Computed values

Al(111) with 0.9 F/nm² on the terrace, etch step *Al + *F → AlF(g) (the Al is an adatom, and takes F from the terrace), lateral cell area of 1.10 nm² / r²SCAN+rVV10 (remark: not checked against measurements; a higher saddle may lie on the way) / activation energy barrier: 0.05 eV / reverse barrier from the adsorbed products: 0.26 eV / overall activation barrier including product desorption (maximum energy increase from any state to a subsequent one): 1.21 eV
transition state (TS) of CH3C(O)OH(g) + Si(O)(OSiH3)3(g) → CH2C(O)OH(g) + Si(OH)(OSiH3)3(g), doublet path; second reactant: a molecular model of a non-bridging oxygen, which is an Si-O radical; surface modeled: silica / ωB97X-D3(BJ) / C-H distance (breaking bond): 1.21 Å / MBO of the breaking C–H bond: 0.69 / length of the developing oxygen–hydrogen bond: 1.33 Å / O–H Mayer bond order (forming bond): 0.30
alpha-quartz silicon dioxide in No. 154, silver interstitial defect (Ag_i), N↑ − N↓ equivalent to 1 μB at q = 0 and 0 μB at q = -1, higher-lying local minimum at q = 0 / r2SCAN (remark: one charge is never the lowest (negative U); this method missed its lab check) / acceptor level (0/-) above Ev: 3.08 eV / acceptor level (0/-) below Ec: 3.53 eV
hydroxylated α-Al2O3(0001), with 15.3 bridging OH per nm², Al atom (in C4H10AlO; bonded to O and C, and to 2 O of the surface) of the adsorbed product of the step O-H* + AlMe2(OiPr) → O-AlMe(OiPr)* + CH4, coverage 0.73 per nm² / r²SCAN ΔSCF on r²SCAN+rVV10 geometries (remark: not checked against measurements; the product may have lower forms) / Al 2p3/2 BE shift from Al coordinated to O and 2 C in dimethylaluminum isopropoxide (DMAI) vapor: -2.03 eV / initial-state part of the Al 2p3/2 shift (relative to Al bonded to O and 2 C in gaseous AlMe2(OiPr)): -1.09 eV / final-state (screening) part of the Al 2p3/2 shift (relative to Al bonded to O and 2 C in gaseous AlMe2(OiPr)): -0.94 eV
the gas-phase dissociative ionization e⁻ + borazine → H5B3N3 (SMILES [B]1NBNBN1) + H⁺ + 2 e⁻ / PBE0-D3(BJ)//ωB97X-D3(BJ) (remark: not checked against measurements) / thermochemical threshold Eth(0 K): 18.05 eV
low-density a-InGaZnO4 (ρ = 5.53 g/cm³), In atom (bonded to 5 O at 2.05 to 2.22 Å) (the higher in coupling of 2 such), defect-free quenched configuration #1 / HSE06 on r²SCAN geometries (remark: such values missed their lab check, which had only other elements; a learned potential made the glass) / ¹¹⁵In NMR quadrupolar coupling parameter C_Q: 172 MHz
SiO2 on Si(001), model 2, Si dangling bond (backed by three Si, a centre of the Pb family) near the interface, 1.1 Å from interface 1 on the Si side / r2SCAN (remark: one site in one model; one charge is only metastable; the same calculation in HSE06 failed its lab check) / trap energy ET − EV for the +1/0 transition, referenced to the Si valence band: -0.27 eV
SiC in P63mc, Al on Si's site at the triple Shockley stacking fault (5,3) on (0001), 4H polytype, Zhdanov numbers counted towards the Si face, charge -1 / HSE06 on r²SCAN geometries (VASP) (remark: not checked against measurements; uncertain by about 0.01 eV from the potential step across the fault) / segregation energy (on the site nearest the fault plane, negative if bound, from the bulk's hexagonal site, from the side of the polar fault on which the guest's energy is lower): 0.134 eV / segregation energy (on the lowest site near the fault, negative if bound, from the bulk's hexagonal site, from the side of the polar fault on which the guest's energy is lower): 0.065 eV